Simulation summary

We ran r2SCAN+rVV10 on cubic RbTlGe₂Te₃ [P2₁3] (spin-paired calculation) and found that its density is 5.59 g/cm³ and its cohesive energy is 2.99 eV/atom.

When Cu2MgSiSe4 (orthorhombic, Pmn21) is measured, the density is 4.676 g/cm³ (single crystal, calculated from X-ray cell). When tetragonal Cu₂MgSiSe₄ [I4̄] is calculated with r2SCAN, the density is 4.68 g/cm³, the energy above competing phases is 24 meV/atom and the cohesive energy is 3.67 eV/atom.